formula	space group	theory	ΔH$_f$ [eV/atom]
cubic CaCe$_2$O$_4$	Fd-3m	r2SCAN meta-GGA	-3.5